{"compound": "La3Ni3Bi4", "space_group": "I-43d", "method": "DFT-r2SCAN", "reflectance at a wavelength of 450 nm [%]": 46, "reflectance at a wavelength of 550 nm [%]": 45, "reflectance at a wavelength of 633 nm [%]": 46, "reflectance at a wavelength of 650 nm [%]": 45}
{"compound": "Sr2Au9Bi", "space_group": "R-3m", "method": "DFT-r2SCAN", "reflectance at a wavelength of 450 nm [%]": 57, "reflectance at a wavelength of 550 nm [%]": 59, "reflectance at a wavelength of 633 nm [%]": 64, "reflectance at a wavelength of 650 nm [%]": 64}
{"compound": "Y3Mg3IrCuAl", "space_group": "P-6", "method": "DFT-r2SCAN", "reflectance at a wavelength of 450 nm [%]": 55, "reflectance at a wavelength of 550 nm [%]": 60, "reflectance at a wavelength of 633 nm [%]": 62, "reflectance at a wavelength of 650 nm [%]": 61}
{"compound": "CaPdSi", "space_group": "Imm2", "method": "DFT-r2SCAN", "reflectance at a wavelength of 450 nm [%]": 42, "reflectance at a wavelength of 550 nm [%]": 50, "reflectance at a wavelength of 633 nm [%]": 52, "reflectance at a wavelength of 650 nm [%]": 51}
{"compound": "TiMo2Sn", "space_group": "Ama2", "method": "DFT-r2SCAN", "reflectance at a wavelength of 450 nm [%]": 59, "reflectance at a wavelength of 550 nm [%]": 57, "reflectance at a wavelength of 633 nm [%]": 58, "reflectance at a wavelength of 650 nm [%]": 58}
{"compound": "Nb4GeC2S", "space_group": "P-6m2", "method": "DFT-r2SCAN", "reflectance at a wavelength of 450 nm [%]": 47, "reflectance at a wavelength of 550 nm [%]": 54, "reflectance at a wavelength of 633 nm [%]": 58, "reflectance at a wavelength of 650 nm [%]": 59}
{"compound": "MgAu6Zn12", "space_group": "R-3", "method": "DFT-r2SCAN", "reflectance at a wavelength of 450 nm [%]": 72, "reflectance at a wavelength of 550 nm [%]": 72, "reflectance at a wavelength of 633 nm [%]": 72, "reflectance at a wavelength of 650 nm [%]": 72}
{"compound": "Mg3Pd2Sn3", "space_group": "Cmcm", "method": "DFT-r2SCAN", "reflectance at a wavelength of 450 nm [%]": 58, "reflectance at a wavelength of 550 nm [%]": 57, "reflectance at a wavelength of 633 nm [%]": 61, "reflectance at a wavelength of 650 nm [%]": 61}
{"compound": "BaAg4Al", "space_group": "P-6m2", "method": "DFT-r2SCAN", "reflectance at a wavelength of 450 nm [%]": 43, "reflectance at a wavelength of 550 nm [%]": 74, "reflectance at a wavelength of 633 nm [%]": 77, "reflectance at a wavelength of 650 nm [%]": 78}
{"compound": "Zr2Rh4Ir2B", "space_group": "I4/mmm", "method": "DFT-r2SCAN", "reflectance at a wavelength of 450 nm [%]": 57, "reflectance at a wavelength of 550 nm [%]": 49, "reflectance at a wavelength of 633 nm [%]": 51, "reflectance at a wavelength of 650 nm [%]": 51}
{"compound": "LaZn9Ga3", "space_group": "C2/m", "method": "DFT-r2SCAN", "reflectance at a wavelength of 450 nm [%]": 73, "reflectance at a wavelength of 550 nm [%]": 76, "reflectance at a wavelength of 633 nm [%]": 75, "reflectance at a wavelength of 650 nm [%]": 75}
{"compound": "La4MgAg", "space_group": "P4/mmm", "method": "DFT-r2SCAN", "reflectance at a wavelength of 450 nm [%]": 60, "reflectance at a wavelength of 550 nm [%]": 65, "reflectance at a wavelength of 633 nm [%]": 64, "reflectance at a wavelength of 650 nm [%]": 64}
{"compound": "perovskite calcium ruthenium trioxide", "method": "DFT-r2SCAN", "reflectance at a wavelength of 450 nm [%]": 29, "reflectance at a wavelength of 550 nm [%]": 24, "reflectance at a wavelength of 633 nm [%]": 18, "reflectance at a wavelength of 650 nm [%]": 17}
{"compound": "Ca2Mg3Pt2Ga", "space_group": "Cm", "method": "DFT-r2SCAN", "reflectance at a wavelength of 450 nm [%]": 53, "reflectance at a wavelength of 550 nm [%]": 55, "reflectance at a wavelength of 633 nm [%]": 66, "reflectance at a wavelength of 650 nm [%]": 66}
{"compound": "TiMoCr4", "space_group": "F-43m", "method": "DFT-r2SCAN", "reflectance at a wavelength of 450 nm [%]": 60, "reflectance at a wavelength of 550 nm [%]": 66, "reflectance at a wavelength of 633 nm [%]": 67, "reflectance at a wavelength of 650 nm [%]": 66}
{"compound": "YPdSn", "space_group": "P-62m", "method": "DFT-r2SCAN", "reflectance at a wavelength of 450 nm [%]": 44, "reflectance at a wavelength of 550 nm [%]": 42, "reflectance at a wavelength of 633 nm [%]": 43, "reflectance at a wavelength of 650 nm [%]": 43}
{"compound": "CsRbAgCl4", "space_group": "Cmcm", "method": "r²SCAN+rVV10", "reflectance at a wavelength of 450 nm [%]": 10, "reflectance at a wavelength of 550 nm [%]": 4, "reflectance at a wavelength of 633 nm [%]": 10, "reflectance at a wavelength of 650 nm [%]": 16}
{"compound": "MgVPt2", "space_group": "P4/mmm", "method": "DFT-r2SCAN", "reflectance at a wavelength of 450 nm [%]": 58, "reflectance at a wavelength of 550 nm [%]": 61, "reflectance at a wavelength of 633 nm [%]": 60, "reflectance at a wavelength of 650 nm [%]": 60}
{"compound": "Y3Sb2As", "space_group": "P-3m1", "method": "r²SCAN+rVV10", "reflectance at a wavelength of 450 nm [%]": 38, "reflectance at a wavelength of 550 nm [%]": 39, "reflectance at a wavelength of 633 nm [%]": 39, "reflectance at a wavelength of 650 nm [%]": 38}
{"compound": "SrCuAuP", "space_group": "P4/nmm", "method": "DFT-r2SCAN", "reflectance at a wavelength of 450 nm [%]": 31, "reflectance at a wavelength of 550 nm [%]": 37, "reflectance at a wavelength of 633 nm [%]": 50, "reflectance at a wavelength of 650 nm [%]": 50}
{"compound": "TaNb6Pd", "space_group": "I4/mmm", "method": "DFT-r2SCAN", "reflectance at a wavelength of 450 nm [%]": 62, "reflectance at a wavelength of 550 nm [%]": 68, "reflectance at a wavelength of 633 nm [%]": 69, "reflectance at a wavelength of 650 nm [%]": 70}
{"compound": "Ba2AgAu4Ge3", "space_group": "P-4m2", "method": "DFT-r2SCAN", "reflectance at a wavelength of 450 nm [%]": 51, "reflectance at a wavelength of 550 nm [%]": 59, "reflectance at a wavelength of 633 nm [%]": 55, "reflectance at a wavelength of 650 nm [%]": 54}
{"compound": "epsilon-Au3In", "method": "DFT-r2SCAN", "reflectance at a wavelength of 450 nm [%]": 63, "reflectance at a wavelength of 550 nm [%]": 61, "reflectance at a wavelength of 633 nm [%]": 63, "reflectance at a wavelength of 650 nm [%]": 66}
{"compound": "MnNi2Rh", "space_group": "P4/mmm", "method": "DFT-r2SCAN", "reflectance at a wavelength of 450 nm [%]": 63, "reflectance at a wavelength of 550 nm [%]": 61, "reflectance at a wavelength of 633 nm [%]": 56, "reflectance at a wavelength of 650 nm [%]": 56}
{"compound": "CaRhAs2", "space_group": "I4/mmm", "method": "DFT-r2SCAN", "reflectance at a wavelength of 450 nm [%]": 51, "reflectance at a wavelength of 550 nm [%]": 49, "reflectance at a wavelength of 633 nm [%]": 53, "reflectance at a wavelength of 650 nm [%]": 56}
{"compound": "Sc5AuZn4", "space_group": "P4/mmm", "method": "DFT-r2SCAN", "reflectance at a wavelength of 450 nm [%]": 43, "reflectance at a wavelength of 550 nm [%]": 47, "reflectance at a wavelength of 633 nm [%]": 49, "reflectance at a wavelength of 650 nm [%]": 49}
{"compound": "Zr6RuRh5", "space_group": "Cmmm", "method": "DFT-r2SCAN", "reflectance at a wavelength of 450 nm [%]": 39, "reflectance at a wavelength of 550 nm [%]": 40, "reflectance at a wavelength of 633 nm [%]": 48, "reflectance at a wavelength of 650 nm [%]": 49}
{"compound": "CaZn3Si2", "space_group": "C2/m", "method": "DFT-r2SCAN", "reflectance at a wavelength of 450 nm [%]": 56, "reflectance at a wavelength of 550 nm [%]": 54, "reflectance at a wavelength of 633 nm [%]": 53, "reflectance at a wavelength of 650 nm [%]": 53}
{"compound": "Ba3Rh7Zn2", "space_group": "R-3m", "method": "DFT-r2SCAN", "reflectance at a wavelength of 450 nm [%]": 53, "reflectance at a wavelength of 550 nm [%]": 56, "reflectance at a wavelength of 633 nm [%]": 60, "reflectance at a wavelength of 650 nm [%]": 60}
{"compound": "ScC", "space_group": "Pnma", "method": "DFT-r2SCAN", "reflectance at a wavelength of 450 nm [%]": 27, "reflectance at a wavelength of 550 nm [%]": 28, "reflectance at a wavelength of 633 nm [%]": 30, "reflectance at a wavelength of 650 nm [%]": 31}
{"compound": "Ca2PdPt4Si3", "space_group": "P-4m2", "method": "DFT-r2SCAN", "reflectance at a wavelength of 450 nm [%]": 46, "reflectance at a wavelength of 550 nm [%]": 54, "reflectance at a wavelength of 633 nm [%]": 59, "reflectance at a wavelength of 650 nm [%]": 58}
{"compound": "Li7Sn3", "space_group": "P21/m", "method": "DFT-r2SCAN", "reflectance at a wavelength of 450 nm [%]": 45, "reflectance at a wavelength of 550 nm [%]": 44, "reflectance at a wavelength of 633 nm [%]": 43, "reflectance at a wavelength of 650 nm [%]": 43}